Computed values

ωB97M-V/SMD//B3LYP-D4 with no outer waters run on [WO2(C2H4O2)(OH)(H2O)]⁻ dissolved in water, distorted octahedral, singlet, ligand bound by 2 alcohol O; ligand, in any protonation state: ethylene glycol finished: lowest Wiberg bond order from W to the ligand's alcohol O = 0.55, highest Wiberg bond order from W to the ligand's alcohol O = 0.71, smallest Wiberg bond order between W and an oxo ligand = 1.52, largest W=O Wiberg bond index = 1.56, W-OH bond order (Wiberg) = 0.71, tungsten–water Wiberg bond order (WBO) = 0.12